{"compound": "TiF", "space_group": "R-3m", "system": "at 3 GPa", "method": "HSE06+D3(BJ)", "cell volume per atom [Å^3/atom]": 12.0}
{"compound": "AgHg2AlSe4", "space_group": "I-42m", "method": "DFT-PBEsol", "lowest ω_opt(Γ) (< 0 if imaginary) [cm^-1]": 22.13}
{"compound": "ordered HgSe0.4Te0.6", "space_group": "No. 119", "method": "PET-OMAD-S (machine-learned potential)", "bulk modulus [GPa]": 44}
{"compound": "Bi2Sn2Mg", "space_group": "No. 36", "method": "DFT-r2SCAN", "remark": "doubtful: it relaxed to a cell whose proportions differ from the given one's by over 8%", "bulk modulus [GPa]": 31}